Crystal; Space group; Case; experimental value; Theory; Remark; Result
In3PAs2; I-4m2; -; -; DFT (r2SCAN); -; formation enthalpy -0.38 eV/atom
dicopper tin trisulfide; Cm; -; Cu2SnS3 (cubic, F-43m): density = 4.69 g/cm³ (X-ray density from lattice parameters); DFT (r2SCAN); -; "lattice constant a 6.633 angstrom; lattice parameter b 11.49 angstrom; c-axis lattice parameter 3.876 angstrom; mass per unit volume 4.739 g/cc; nearest-neighbor distance averaged over all atoms 2.317 angstrom; average nearest-neighbor distance around Sn (CN = 4) 2.461 angstrom"
TaNi2Al5; I4/mmm; (100) facet, t_film = 5.9 Å; -; hybrid DFT (HSE06); -; WF 4.48 eV
W3Se2Te4; P-6m2; neutral vacant tungsten site (VW) (next to 6 Te), 36-atom supercell, referenced to the pure elements; -; DFT (LDA); doubtful: it includes the strain energy of another functional's geometry; formation energy E_f 2.47 eV
Ni5GaSe2; I4/mmm; sheet, 2L; -; optB86b-vdW; -; D(E) averaged from about 0.2 eV below to about 0.2 eV above EF 0.508 states/eV per atom
V3SiC; Cmcm; -; -; PBEsol+DMFT; -; "largest lasting magnetic moment of any d shell in the paramagnetic regime 0.142 Bohr magnetons; largest instantaneous d-electron local moment 1.818 Bohr magnetons"
ScInS2; R-3m; cadmium substituting for indium (CdIn), 1 in every 7 substituted; -; DFT (r2SCAN); -; "lattice constant a 3.751 angstrom; c-axis lattice parameter 22.13 angstrom; volume change per atom -1.048 %"
Pu3Ga; Pm-3m; -; -; SevenNet-0 (machine-learned potential); not the ground state; average volume per atom 28.5 Å3/atom
BiInNi2O6; R3; neutral vacant indium site (VIn), 40 atoms/cell; -; DFT-PBEsol; -; "D(E) averaged from about 0.4 eV below to about 0.4 eV above EF 0.490 states/eV per atom; spin polarization near the Fermi level 0.64 %; cell spin magnetic moment 2.061 Bohr magnetons; largest single-site spin moment (m_max) 0.260 Bohr magnetons"
CaInF6; Fm-3m; -; -; WC; -; D(E) averaged from about 0.2 eV below to about 0.2 eV above EF 1.701 states/eV per atom
Ti4MoCu3; P4/mmm; -; -; PBEsol+DMFT; -; "largest lasting magnetic moment of any d shell in the paramagnetic regime 0.607 Bohr magnetons; largest instantaneous d-electron local moment 1.747 Bohr magnetons"
Ni2CuAl5; R3m; -; -; hybrid DFT (HSE06); -; D(E) averaged from about 0.4 eV below to about 0.4 eV above EF 0.308 states/eV per atom
CuPS3; P4_2/mnm; platinum substituting for copper (PtCu), 25% Pt substitution; -; r2SCAN+D3(BJ)-ATM; -; "cell spin magnetic moment 1 Bohr magnetons; largest single-site spin moment (m_max) 0.358 Bohr magnetons"
AuGaSe2; Pna2_1; (010) facet, t_film = 4.3 Å; -; hybrid DFT (HSE06); -; surface energy -0.06 J/m^2
Sr3Mg2In9; C2/m; germanium substituting for indium (GeIn) (8-fold site), 1 in every 18 substituted; -; rev-vdW-DF2; -; D(E) averaged from about 0.4 eV below to about 0.4 eV above EF 0.388 states/eV per atom
InGa5P6; P2; neutral In-on-Ga antisite (site 2 of 3), 24-atom cell, from the pure elements; -; hybrid DFT (HSE06); doubtful: it includes the strain energy of another functional's geometry; formation energy E_f 0.52 eV
LaAu2Ge2; P4/nmm; neutral vacant germanium site (VGe) (5-fold site), 30 atoms/cell; -; SG4; -; D(E) averaged from about 0.4 eV below to about 0.4 eV above EF 0.425 states/eV per atom
RaFeTeO6; P312; neutral F interstitial, 27-atom cell, from the pure elements; -; SOGGA11; doubtful: it includes the strain energy of another functional's geometry; formation energy E_f -0.66 eV
MgPt9Al2; P4/mmm; gallium substituting for aluminum (GaAl), 1 in every 8 substituted; -; DFT (r2SCAN); -; D(E) averaged from about 0.4 eV below to about 0.4 eV above EF 0.622 states/eV per atom
AgAl5Se8; P-42m; -; -; AK13; -; electron effective mass 0.37 m_0
vacancy-ordered double perovskite Rb2PtCl6; Fm-3m; Cs substituting for Rb, 1 in 8; -; DFT (r2SCAN); -; substitutional energy -0.12 eV
Ca2Au3InAl4; P-4m2; neutral indium on the gold site (InAu) (5-fold site), 30 atoms/cell; -; HSE12s; -; D(E) averaged from about 0.4 eV below to about 0.4 eV above EF 0.349 states/eV per atom
V3Mo; Fm-3m; -; -; MACE-MPA-0 (machine-learned potential); -; average volume per atom 14.0 Å3/atom
BaAgI3; C2/m; -; -; MACE-MPA-0 (machine-learned potential); -; incompressibility 16 GPa